Simulation summary

Formula	Symmetry	Method	Elastic stiffness constant C44 [GPa]
KBrF2	P63/mmc	DFT (PBEsol)	-1.15